crystal & space group & case & theory & remark & defect relaxation volume [Å^3] \\
\hline
Ta & Im-3m & interstitial O, in the lowest form on its migration path & RPBE & the same calculation in PBEsol missed its lab check & 6.8 \\